Relaxed structures from a DFT study of these cases:
- a Si dangling bond (backed by three Si) with P in place of the Si near the interface of SiO2 on Si0.75Ge0.25(001) strained to Si
- a Si dangling bond (backed by three Si) near the interface of SiO2 on Si0.75Ge0.25(001) strained to Si

They can include metastable forms and reference structures, such as a clean host or a free molecule. Learned potentials proposed many of the starting structures, and made any amorphous part.

A periodic cell (Ge20H5O69PSi112, charge -2), relaxed in r2SCAN:
207
Lattice="10.8886 0 0 0 10.8886 0 0.5327 0.1803 30.2467" pbc="T T T"
O 2.86 8.205 0.132
O 8.338 2.748 0.242
Si 1.695 7.125 0.604
Si 3.999 9.304 0.642
Si 1.304 1.278 0.703
Si 4.416 4.129 0.657
P 7.482 7.37 0.682
Si 7.277 1.595 0.78
Si 9.101 9.054 0.781
Si 9.43 3.834 0.858
Si 2.842 5.437 1.854
Si 5.693 8.203 1.921
Si 2.865 0.034 1.962
Si 8.334 5.615 1.978
Si 0.103 8.203 1.965
Si 5.702 2.791 2.062
Si 8.305 10.854 2.094
Si 0.071 2.642 2.153
Si 4.258 6.809 3.234
Si 4.233 1.42 3.321
Si 1.533 4.083 3.313
Si 1.492 9.563 3.331
Si 7.03 4.191 3.385
Si 9.735 6.826 3.397
Si 6.882 9.566 3.418
Si 9.64 1.301 3.499
Si 2.909 8.187 4.619
Si 2.899 2.774 4.695
Si 8.333 2.785 4.748
Ge 5.545 5.457 4.737
Si 8.329 8.208 4.696
Ge 5.52 0.029 4.78
Ge 0.162 5.408 4.758
Ge 0.141 10.834 4.826
Ge 1.544 1.411 6.145
Ge 1.573 6.847 6.117
Ge 6.972 6.86 6.139
Si 4.168 9.506 6.132
Ge 6.955 1.432 6.162
Si 4.205 4.087 6.151
Si 9.676 4.063 6.176
Si 9.628 9.489 6.182
Si 11.019 2.728 7.546
Si 5.552 2.765 7.536
Si 2.885 5.44 7.533
Si 8.315 5.427 7.509
Si 5.548 8.198 7.515
Si 11.011 8.156 7.51
Si 2.857 10.867 7.519
Si 8.305 10.884 7.528
Si 4.193 1.385 8.856
Si 9.641 1.375 8.898
Si 1.524 4.068 8.88
Si 6.962 4.083 8.882
Si 4.212 6.836 8.894
Si 9.655 6.801 8.864
Si 1.49 9.509 8.867
Si 6.93 9.533 8.879
Si 8.297 8.159 10.202
Si 2.882 2.732 10.253
Si 8.303 2.744 10.266
Ge 5.57 5.428 10.272
Ge 11 5.398 10.25
Si 2.853 8.197 10.25
Ge 10.987 10.844 10.272
Ge 5.525 10.902 10.252
Si 9.59 9.46 11.637
Ge 1.527 1.364 11.663
Ge 6.899 1.416 11.693
Si 4.214 4.056 11.681
Si 9.65 4.056 11.687
Ge 1.519 6.79 11.661
Ge 6.976 6.83 11.687
Si 4.157 9.562 11.667
Si 11.022 2.71 13.026
Si 10.925 8.094 12.989
Si 5.538 8.226 12.978
Si 8.222 10.805 12.97
Si 5.519 2.77 13.144
Si 2.905 5.41 13.051
Si 8.327 5.414 13.076
Si 2.85 10.887 13.114
Si 9.598 1.276 14.236
Si 1.409 9.418 14.299
Si 1.545 4.04 14.387
Si 4.252 6.876 14.354
Si 6.866 9.514 14.409
Si 4.166 1.412 14.538
Si 6.966 4.119 14.481
Si 9.633 6.791 14.476
Si 10.877 10.731 15.567
Si 8.359 2.633 15.684
Si 2.79 8.144 15.69
Ge 11.075 5.395 15.794
Ge 5.752 5.722 15.823
Si 8.254 8.204 15.783
Si 3.009 2.96 15.922
Ge 5.561 10.906 15.886
O 1.05 0.847 16.323
Si 10.06 3.603 16.962
Si 7.281 1.147 17.136
Si 4.189 4.589 17.062
Si 1.796 6.557 17.105
Si 3.945 9.598 17.085
Si 9.395 9.74 17.072
Si 0.795 1.997 17.43
O 2.303 2.61 17.435
Ge 6.92 7.166 17.484
O 3.011 5.591 17.647
O 8.351 10.89 17.648
H 3.021 10.514 17.814
O 4.996 3.965 18.342
H 9.637 3.966 18.329
O 1.089 7.196 18.436
O 9.976 8.959 18.408
O 6.79 1.996 18.452
Si 5.334 8.556 18.598
O 11.202 1.234 18.782
Si 6.303 3.399 19.092
O 7.531 4.466 19.153
O 9.573 6.411 19.199
Si 10.615 7.666 19.153
Si 7.987 6.025 19.366
O 5.936 9.845 19.461
O 4.75 7.536 19.767
Si 10.909 1.248 20.359
O 5.829 3.117 20.603
O 9.318 1.189 20.726
O 11.025 8.139 20.652
O 0.653 2.608 20.937
Si 5.632 10.414 20.947
O 4.634 0.794 21.006
O 7.731 6.32 20.968
O 0.682 10.783 20.978
O 3.244 2.974 21.258
Si 4.559 7.681 21.369
Si 4.707 2.348 21.461
Si 10.913 9.438 21.605
O 7.022 10.914 21.584
O 1.583 4.978 21.651
O 3.033 7.281 21.731
Si 8.582 0.263 21.845
Si 1.772 3.357 21.816
O 4.925 9.21 21.785
O 9.332 9.716 21.86
O 5.514 6.689 22.207
Si 7.009 6.115 22.406
Si 2.329 6.088 22.563
O 6.969 4.558 22.876
O 5.208 2.52 22.995
O 0.762 9.164 23.008
O 8.745 0.97 23.283
O 1.521 2.847 23.326
O 3.477 5.266 23.354
O 7.708 6.965 23.598
O 1.342 6.707 23.676
Si 6.193 3.498 23.837
H 1.958 3.28 24.068
Si 0.655 8.075 24.194
O 10.013 7.745 24.499
Si 8.102 1.217 24.739
O 7.207 2.566 24.678
O 5.316 4.343 24.904
Si 3.914 5.134 24.897
Si 8.573 7.216 24.945
O 7.202 10.806 25.148
O 2.713 4.25 25.547
O 1.354 8.644 25.515
O 4.071 6.589 25.565
O 9.334 1.464 25.755
O 8.712 5.81 25.75
O 7.945 8.368 25.902
O 5.435 8.859 25.973
H 2.809 10.612 26.133
Si 6.889 9.573 26.169
O 0.767 2.702 26.441
Si 4.55 7.678 26.674
Si 2.125 9.443 26.697
Si 10.156 2.245 26.909
Si 2.052 3.587 26.873
O 9.351 3.623 27.233
Si 8.994 5.214 27.239
O 3.236 8.398 27.29
O 3.183 2.649 27.53
O 5.361 4.183 27.664
O 6.957 10.217 27.653
O 5.42 6.859 27.772
O 1.061 9.946 27.805
O 1.675 4.789 27.866
O 10.249 6.051 27.858
O 5.409 1.477 27.976
O 10.331 1.175 28.117
O 7.65 5.435 28.097
Si 4.615 2.857 28.255
Si 6.063 5.486 28.367
Si 6.185 0.261 28.739
Si 0.605 5.571 28.798
Si 10.992 10.752 28.844
O 9.886 9.727 29.44
O 1.411 6.778 29.5
O 5.13 10.215 29.53
O 7.254 0.974 29.703
O 4.418 3.161 29.83
O 10.882 4.521 29.843
H 2.344 2.354 29.903
O 5.781 5.39 29.957
O 0.939 0.339 30.132

A periodic cell (Ge20H5O69PSi112, charge -1, net moment 1 μB), relaxed in r2SCAN:
207
Lattice="10.8886 0 0 0 10.8886 0 0.5327 0.1803 30.2467" pbc="T T T"
O 2.854 8.194 0.145
O 8.33 2.74 0.251
Si 4.406 4.12 0.644
Si 1.685 7.111 0.596
Si 3.994 9.297 0.632
Si 1.287 1.263 0.69
P 7.469 7.356 0.674
Si 7.266 1.584 0.771
Si 9.426 3.83 0.846
Si 9.092 9.045 0.774
Si 2.834 5.427 1.851
Si 5.691 8.191 1.919
Si 2.854 0.029 1.955
Si 8.324 5.613 1.973
Si 0.097 8.192 1.958
Si 0.067 2.637 2.148
Si 5.691 2.782 2.054
Si 8.295 10.848 2.089
Si 4.253 6.794 3.232
Si 4.224 1.412 3.317
Si 1.524 4.078 3.313
Si 1.48 9.558 3.324
Si 7.015 4.185 3.378
Si 9.727 6.818 3.394
Si 6.874 9.56 3.415
Si 9.638 1.29 3.491
Si 2.902 8.184 4.617
Si 2.892 2.767 4.699
Si 8.331 2.777 4.743
Ge 5.543 5.454 4.74
Si 8.321 8.202 4.703
Ge 5.514 0.028 4.778
Ge 0.16 5.407 4.758
Ge 0.138 10.83 4.823
Ge 1.536 1.403 6.142
Si 4.202 4.083 6.15
Ge 1.568 6.844 6.112
Ge 6.965 6.852 6.138
Si 4.164 9.505 6.128
Ge 6.951 1.428 6.153
Si 9.673 4.06 6.17
Si 9.626 9.488 6.182
Si 11.02 2.726 7.546
Si 5.557 2.763 7.534
Si 2.883 5.445 7.531
Si 8.315 5.428 7.508
Si 5.549 8.198 7.514
Si 11.017 8.157 7.51
Si 2.855 10.87 7.519
Si 8.303 10.89 7.528
Si 4.195 1.384 8.855
Si 9.643 1.374 8.902
Si 1.522 4.07 8.879
Si 6.961 4.084 8.885
Si 4.213 6.835 8.897
Si 9.66 6.798 8.863
Si 1.489 9.512 8.873
Si 6.927 9.537 8.878
Si 8.301 8.163 10.202
Si 2.887 2.737 10.254
Si 8.305 2.746 10.275
Ge 5.576 5.435 10.276
Ge 11.005 5.402 10.254
Si 2.856 8.2 10.258
Ge 5.529 10.907 10.255
Ge 10.995 10.853 10.278
Si 9.597 9.467 11.636
Ge 1.535 1.369 11.665
Ge 6.898 1.416 11.693
Si 4.22 4.064 11.682
Si 9.657 4.062 11.691
Ge 1.519 6.792 11.662
Ge 6.981 6.833 11.685
Si 4.165 9.565 11.67
Si 11.035 2.715 13.032
Si 10.934 8.1 12.995
Si 5.552 8.232 12.983
Si 8.226 10.815 12.975
Si 5.532 2.777 13.148
Si 2.911 5.423 13.055
Si 8.334 5.425 13.082
Si 2.857 10.898 13.12
Si 9.606 1.283 14.24
Si 1.417 9.427 14.303
Si 1.552 4.051 14.395
Si 4.263 6.883 14.36
Si 6.876 9.521 14.416
Si 4.179 1.417 14.547
Si 6.974 4.129 14.489
Si 9.643 6.796 14.485
Si 10.89 10.742 15.576
Si 8.369 2.643 15.69
Si 2.8 8.153 15.693
Ge 11.086 5.405 15.805
Ge 5.763 5.732 15.831
Si 8.264 8.211 15.793
Si 3.018 2.967 15.932
Ge 5.574 10.913 15.893
O 1.063 0.868 16.313
Si 10.071 3.611 16.97
Si 7.293 1.156 17.142
Si 4.2 4.596 17.071
Si 1.807 6.568 17.114
Si 3.954 9.607 17.088
Si 9.409 9.748 17.082
Si 0.804 2.002 17.439
O 2.312 2.619 17.439
Ge 6.93 7.174 17.493
O 3.022 5.6 17.648
O 8.363 10.899 17.648
H 3.027 10.529 17.803
O 5.008 3.972 18.345
H 9.644 3.979 18.334
O 1.098 7.207 18.438
O 9.988 8.965 18.412
O 6.798 2.005 18.452
Si 5.339 8.565 18.605
O 11.204 1.224 18.776
Si 6.313 3.405 19.1
O 7.542 4.472 19.147
O 9.583 6.419 19.197
Si 10.626 7.673 19.163
Si 8 6.028 19.375
O 5.94 9.855 19.457
O 4.754 7.541 19.763
Si 10.916 1.25 20.359
O 5.84 3.122 20.607
O 9.325 1.194 20.725
O 11.035 8.145 20.659
O 0.663 2.616 20.913
Si 5.635 10.422 20.948
O 4.639 0.802 21.002
O 7.738 6.321 20.97
O 0.69 10.787 20.982
O 3.252 2.987 21.242
Si 4.561 7.684 21.368
Si 4.709 2.355 21.46
O 1.585 4.984 21.643
Si 10.92 9.445 21.613
O 7.028 10.918 21.579
O 3.035 7.285 21.726
Si 8.587 0.268 21.845
Si 1.778 3.364 21.802
O 4.928 9.215 21.779
O 9.337 9.721 21.86
O 5.518 6.691 22.201
Si 7.01 6.116 22.408
Si 2.33 6.092 22.559
O 6.968 4.559 22.878
O 5.203 2.526 22.995
O 0.764 9.17 23.018
O 8.744 0.975 23.283
O 1.526 2.843 23.308
O 3.477 5.268 23.351
O 7.707 6.967 23.599
O 1.345 6.709 23.674
Si 6.19 3.5 23.839
H 1.962 3.271 24.053
Si 0.656 8.073 24.197
O 10.014 7.738 24.502
Si 8.094 1.215 24.736
O 7.2 2.564 24.681
O 5.315 4.347 24.906
Si 3.909 5.131 24.894
Si 8.573 7.213 24.945
O 7.194 10.802 25.142
O 2.71 4.239 25.539
O 1.35 8.636 25.524
O 4.055 6.583 25.572
O 9.321 1.454 25.761
O 8.705 5.806 25.751
O 7.944 8.365 25.903
O 5.43 8.85 25.969
H 2.796 10.615 26.142
Si 6.884 9.566 26.159
O 0.758 2.692 26.438
Si 4.543 7.674 26.672
Si 2.12 9.439 26.7
Si 10.147 2.237 26.907
Si 2.043 3.578 26.86
O 9.347 3.617 27.24
Si 8.984 5.206 27.236
O 3.236 8.4 27.298
O 3.169 2.641 27.53
O 6.95 10.21 27.647
O 5.348 4.177 27.666
O 5.411 6.856 27.776
O 1.057 9.934 27.818
O 1.665 4.782 27.855
O 10.234 6.046 27.866
O 5.399 1.471 27.977
O 10.323 1.168 28.121
O 7.641 5.424 28.101
Si 4.601 2.85 28.249
Si 6.054 5.481 28.361
Si 6.179 0.254 28.728
Si 0.599 5.562 28.786
Si 10.977 10.742 28.84
O 9.868 9.714 29.438
O 1.405 6.767 29.496
O 5.128 10.207 29.528
O 7.247 0.962 29.7
O 4.402 3.15 29.828
O 10.887 4.513 29.843
H 2.33 2.327 29.883
O 5.771 5.384 29.956
O 0.907 0.321 30.147

A periodic cell (Ge20H5O69PSi112), relaxed in r2SCAN:
207
Lattice="10.8886 0 0 0 10.8886 0 0.5327 0.1803 30.2467" pbc="T T T"
O 2.845 8.183 0.158
O 8.318 2.732 0.259
Si 4.391 4.111 0.631
Si 1.673 7.097 0.587
Si 3.986 9.291 0.62
Si 1.267 1.249 0.677
P 7.452 7.342 0.665
Si 7.251 1.574 0.761
Si 9.417 3.826 0.833
Si 9.079 9.037 0.767
Si 2.822 5.417 1.846
Si 2.84 0.025 1.947
Si 5.686 8.179 1.915
Si 5.677 2.772 2.045
Si 8.309 5.612 1.966
Si 0.088 8.181 1.95
Si 0.058 2.631 2.143
Si 8.282 10.842 2.084
Si 4.245 6.778 3.229
Si 4.212 1.402 3.313
Si 1.51 4.072 3.313
Si 1.467 9.553 3.316
Si 6.996 4.178 3.371
Si 9.715 6.81 3.39
Si 6.863 9.553 3.412
Si 9.632 1.279 3.482
Si 2.889 8.179 4.618
Si 2.881 2.759 4.703
Si 8.325 2.767 4.739
Ge 5.538 5.45 4.743
Si 8.31 8.195 4.712
Ge 0.154 5.406 4.758
Ge 0.133 10.826 4.822
Ge 5.506 10.915 4.777
Ge 1.524 1.396 6.141
Ge 6.941 1.422 6.148
Si 4.195 4.079 6.149
Ge 1.558 6.839 6.109
Ge 6.953 6.844 6.139
Si 4.157 9.503 6.127
Si 9.668 4.057 6.166
Si 9.622 9.487 6.183
Si 11.018 2.725 7.548
Si 5.559 2.759 7.536
Si 8.311 5.429 7.511
Si 2.877 5.45 7.532
Si 0.132 8.157 7.515
Si 5.547 8.197 7.516
Si 2.849 10.874 7.522
Si 8.299 10.897 7.531
Si 4.194 1.383 8.859
Si 9.642 1.373 8.91
Si 1.517 4.073 8.882
Si 6.956 4.086 8.892
Si 4.212 6.833 8.902
Si 9.663 6.794 8.866
Si 1.484 9.516 8.881
Si 6.921 9.542 8.88
Si 8.302 8.166 10.205
Si 2.888 2.741 10.258
Si 8.304 2.749 10.287
Ge 5.579 5.441 10.284
Ge 11.008 5.406 10.263
Si 2.856 8.202 10.269
Ge 5.53 10.912 10.262
Ge 10.999 10.861 10.289
Si 9.599 9.474 11.639
Ge 1.538 1.375 11.671
Ge 6.895 1.418 11.698
Si 4.223 4.07 11.686
Si 9.66 4.067 11.699
Ge 1.517 6.794 11.668
Ge 6.983 6.836 11.688
Si 4.17 9.57 11.677
Si 11.043 2.72 13.043
Si 10.939 8.105 13.004
Si 5.561 8.238 12.992
Si 8.227 10.824 12.982
Si 2.915 5.433 13.064
Si 8.338 5.435 13.091
Si 2.862 10.907 13.129
Si 5.539 2.784 13.157
Si 9.61 1.29 14.247
Si 1.422 9.434 14.312
Si 1.558 4.059 14.405
Si 4.271 6.889 14.369
Si 6.882 9.529 14.426
Si 6.979 4.138 14.5
Si 9.649 6.802 14.497
Si 4.186 1.422 14.558
Si 10.898 10.752 15.586
Si 8.376 2.653 15.699
Si 2.807 8.161 15.699
Ge 11.093 5.412 15.815
Ge 5.77 5.742 15.841
Si 8.271 8.219 15.804
Si 3.025 2.974 15.945
Ge 5.581 10.919 15.902
O 1.071 0.887 16.305
Si 10.078 3.619 16.98
Si 4.207 4.604 17.081
Si 1.814 6.578 17.123
Si 3.959 9.615 17.094
Si 9.418 9.757 17.095
Si 7.299 1.164 17.151
Si 0.809 2.006 17.449
O 2.317 2.625 17.446
Ge 6.938 7.182 17.502
O 3.029 5.609 17.649
O 8.371 10.908 17.649
H 3.028 10.541 17.797
O 5.017 3.981 18.348
H 9.648 3.991 18.34
O 1.103 7.218 18.441
O 9.994 8.972 18.418
O 6.801 2.012 18.455
Si 5.343 8.573 18.614
O 11.203 1.214 18.772
Si 6.32 3.412 19.109
O 7.55 4.478 19.142
O 9.589 6.426 19.198
Si 10.632 7.68 19.174
Si 8.009 6.03 19.384
O 5.943 9.866 19.456
O 4.76 7.545 19.765
Si 10.918 1.253 20.36
O 5.845 3.13 20.612
O 9.327 1.201 20.724
O 11.041 8.151 20.666
O 0.668 2.626 20.89
Si 5.635 10.433 20.949
O 4.638 0.812 20.994
O 7.739 6.321 20.972
O 0.692 10.794 20.987
O 3.254 3 21.232
Si 4.563 7.692 21.373
Si 4.708 2.363 21.46
O 1.585 4.993 21.636
Si 10.919 9.453 21.621
O 7.027 10.93 21.576
O 3.037 7.291 21.725
Si 8.587 0.275 21.844
Si 1.777 3.372 21.789
O 4.927 9.224 21.776
O 9.335 9.727 21.855
O 5.521 6.701 22.205
Si 7.01 6.118 22.413
Si 2.33 6.097 22.556
O 6.964 4.563 22.883
O 5.197 2.53 22.996
O 0.754 9.176 23.029
O 8.742 0.977 23.284
O 1.518 2.842 23.29
O 3.476 5.27 23.347
O 7.717 6.969 23.597
O 1.347 6.715 23.672
Si 6.185 3.502 23.841
H 1.956 3.263 24.038
Si 0.657 8.074 24.203
O 10.021 7.73 24.526
Si 8.083 1.212 24.734
O 7.193 2.563 24.683
O 5.309 4.347 24.911
Si 3.901 5.128 24.89
Si 8.573 7.21 24.948
O 7.181 10.798 25.136
O 2.702 4.229 25.53
O 1.358 8.638 25.527
O 4.04 6.575 25.581
O 9.305 1.443 25.769
O 8.689 5.8 25.756
O 7.938 8.361 25.904
O 5.421 8.843 25.966
Si 6.875 9.56 26.149
H 2.792 10.623 26.168
O 0.746 2.681 26.434
Si 4.534 7.669 26.672
Si 2.119 9.437 26.708
Si 2.031 3.57 26.847
Si 10.136 2.229 26.905
O 9.34 3.61 27.247
Si 8.97 5.197 27.236
O 3.234 8.4 27.311
O 3.153 2.634 27.528
O 6.94 10.202 27.641
O 5.335 4.171 27.668
O 1.654 4.774 27.845
O 5.406 6.853 27.778
O 1.05 9.919 27.831
O 10.217 6.04 27.874
O 5.386 1.466 27.977
O 10.314 1.162 28.125
O 7.632 5.411 28.111
Si 4.586 2.844 28.241
Si 6.044 5.476 28.356
Si 6.169 0.246 28.714
Si 0.59 5.552 28.774
Si 10.961 10.73 28.836
O 9.848 9.701 29.437
O 1.395 6.756 29.494
O 5.12 10.199 29.525
O 7.235 0.948 29.698
O 4.383 3.14 29.825
O 10.887 4.503 29.842
H 2.312 2.304 29.865
O 5.757 5.379 29.955
O 0.875 0.303 30.162

A periodic cell (Ge20H5O69PSi112, charge +1, net moment 1 μB), relaxed in r2SCAN:
207
Lattice="10.8886 0 0 0 10.8886 0 0.5327 0.1803 30.2467" pbc="T T T"
O 2.843 8.185 0.16
O 8.319 2.733 0.26
Si 4.393 4.111 0.613
Si 1.671 7.099 0.572
Si 3.987 9.294 0.607
Si 1.263 1.245 0.659
Si 7.252 1.573 0.747
P 7.446 7.336 0.652
Si 9.421 3.828 0.822
Si 9.075 9.035 0.751
Si 2.824 5.417 1.842
Si 2.839 0.027 1.938
Si 0.085 8.184 1.946
Si 5.687 8.178 1.906
Si 5.674 2.772 2.04
Si 8.306 5.613 1.959
Si 0.064 2.631 2.133
Si 8.284 10.84 2.082
Si 4.245 6.779 3.216
Si 4.211 1.401 3.302
Si 1.511 4.073 3.302
Si 1.468 9.554 3.303
Si 6.994 4.178 3.358
Si 9.714 6.811 3.38
Si 6.863 9.552 3.403
Si 9.635 1.283 3.469
Si 2.891 8.179 4.618
Si 2.881 2.758 4.702
Si 8.324 2.769 4.739
Ge 5.539 5.454 4.74
Si 8.31 8.194 4.713
Ge 5.508 0.029 4.773
Ge 0.156 5.407 4.754
Ge 0.133 10.825 4.819
Ge 1.523 1.394 6.134
Ge 6.942 1.421 6.141
Si 4.198 4.08 6.138
Ge 1.558 6.837 6.102
Ge 6.953 6.842 6.135
Si 4.16 9.505 6.119
Si 9.67 4.059 6.158
Si 9.624 9.488 6.176
Si 5.56 2.762 7.539
Si 2.88 5.45 7.536
Si 8.313 5.429 7.515
Si 0.135 8.157 7.519
Si 5.547 8.198 7.521
Si 2.851 10.873 7.526
Si 8.299 10.898 7.535
Si 11.018 2.726 7.551
Si 4.194 1.385 8.855
Si 9.643 1.373 8.908
Si 1.52 4.072 8.88
Si 6.958 4.086 8.89
Si 4.213 6.833 8.901
Si 9.663 6.795 8.864
Si 1.487 9.516 8.88
Si 6.922 9.541 8.878
Si 8.302 8.165 10.214
Si 2.889 2.741 10.268
Si 8.304 2.748 10.297
Ge 5.582 5.443 10.292
Ge 11.011 5.408 10.271
Si 2.856 8.2 10.28
Ge 5.531 10.914 10.269
Ge 11.001 10.862 10.296
Si 9.601 9.475 11.641
Ge 1.539 1.374 11.675
Ge 6.893 1.419 11.702
Si 4.225 4.071 11.689
Si 9.661 4.068 11.701
Ge 1.519 6.793 11.674
Ge 6.984 6.836 11.694
Si 4.172 9.57 11.679
Si 10.939 8.106 13.015
Si 5.561 8.239 13.005
Si 8.227 10.824 12.99
Si 11.044 2.72 13.054
Si 2.917 5.432 13.076
Si 8.34 5.434 13.103
Si 2.863 10.907 13.139
Si 5.54 2.786 13.17
Si 9.607 1.292 14.252
Si 1.424 9.434 14.318
Si 1.559 4.058 14.413
Si 4.271 6.888 14.377
Si 6.885 9.529 14.435
Si 6.98 4.139 14.51
Si 9.65 6.802 14.506
Si 4.186 1.422 14.564
Si 10.898 10.754 15.594
Si 8.379 2.654 15.711
Si 2.808 8.162 15.709
Ge 11.095 5.412 15.827
Si 8.273 8.219 15.816
Ge 5.772 5.746 15.854
Ge 5.582 10.92 15.911
Si 3.026 2.974 15.958
O 1.069 0.902 16.293
Si 10.08 3.62 16.994
Si 4.21 4.605 17.095
Si 1.815 6.58 17.136
Si 3.959 9.618 17.1
Si 9.422 9.758 17.108
Si 7.3 1.165 17.162
Si 0.81 2.003 17.458
O 2.318 2.623 17.453
Ge 6.941 7.182 17.514
O 3.029 5.61 17.654
O 8.371 10.908 17.652
H 3.024 10.548 17.792
H 9.645 3.996 18.349
O 5.021 3.982 18.356
O 1.104 7.222 18.448
O 9.997 8.971 18.425
O 6.8 2.013 18.459
Si 5.342 8.576 18.624
O 11.199 1.196 18.766
Si 6.322 3.412 19.123
O 7.552 4.477 19.144
O 9.591 6.425 19.198
Si 10.633 7.681 19.188
Si 8.013 6.027 19.395
O 5.94 9.871 19.456
O 4.755 7.545 19.762
Si 10.92 1.247 20.36
O 5.848 3.128 20.622
O 9.33 1.198 20.721
O 11.04 8.151 20.677
O 0.675 2.626 20.869
O 4.639 0.811 20.999
O 7.74 6.322 20.977
Si 5.636 10.433 20.955
O 0.697 10.791 20.988
O 3.256 3 21.232
Si 4.558 7.689 21.374
Si 4.706 2.362 21.469
O 1.583 4.992 21.626
Si 10.924 9.455 21.632
O 7.031 10.926 21.575
O 3.032 7.292 21.721
Si 8.589 0.276 21.847
Si 1.775 3.372 21.78
O 4.929 9.22 21.775
O 9.34 9.731 21.866
O 5.516 6.692 22.198
Si 7.005 6.115 22.416
Si 2.325 6.095 22.55
O 6.964 4.56 22.884
O 5.195 2.53 23.004
O 0.761 9.177 23.038
O 8.739 0.989 23.282
O 1.505 2.84 23.279
O 3.474 5.27 23.341
O 7.705 6.971 23.599
O 1.343 6.708 23.669
Si 6.184 3.503 23.846
H 1.946 3.257 24.027
Si 0.654 8.066 24.204
O 10.016 7.726 24.516
Si 8.081 1.215 24.733
O 7.19 2.566 24.693
O 5.309 4.354 24.912
Si 3.899 5.13 24.883
Si 8.57 7.209 24.944
O 7.183 10.797 25.132
O 2.702 4.229 25.525
O 1.349 8.621 25.537
O 4.033 6.577 25.579
O 9.302 1.441 25.771
O 8.686 5.797 25.752
O 7.939 8.358 25.906
O 5.421 8.844 25.961
Si 6.877 9.558 26.14
H 2.778 10.62 26.151
O 0.745 2.68 26.431
Si 4.533 7.672 26.664
Si 2.117 9.433 26.701
Si 2.031 3.568 26.838
Si 10.135 2.229 26.9
Si 8.968 5.197 27.229
O 9.342 3.61 27.253
O 3.238 8.406 27.312
O 3.151 2.632 27.526
O 6.943 10.199 27.637
O 5.334 4.173 27.667
O 1.656 4.771 27.843
O 5.404 6.857 27.775
O 1.055 9.917 27.836
O 10.214 6.043 27.872
O 5.39 1.468 27.973
O 10.316 1.166 28.128
O 7.633 5.412 28.112
Si 4.584 2.844 28.23
Si 6.044 5.48 28.345
Si 6.171 0.246 28.7
Si 0.59 5.554 28.76
Si 10.96 10.73 28.826
O 9.843 9.701 29.429
O 1.394 6.758 29.486
O 5.121 10.204 29.52
O 7.236 0.944 29.694
H 2.308 2.295 29.844
O 4.381 3.137 29.82
O 10.893 4.512 29.843
O 5.757 5.382 29.95
O 0.864 0.295 30.167
